Computed values

Compound; Space group; Theory; Result
FeCr2IrO8; Cmmm; r²SCAN+U; "reflectance (λ = 450 nm) 20 %; reflectance (λ = 550 nm) 19 %; reflectance (λ = 633 nm) 24 %; reflectance (λ = 650 nm) 24 %"
RbCu3Sc2S5; Cmcm; DFT-r2SCAN; average volume per atom 18.7 Å3/atom
BaZrN2; No. 122; DFT-r2SCAN; "hole eff. mass (ab plane) 0.81 m_e; mh* along c 1.8 m_e"
Nb3V8In; P3m1; DFT-r2SCAN; (ρλ)_max (worst transport axis) 32.0 ×10⁻¹⁶ Ω m²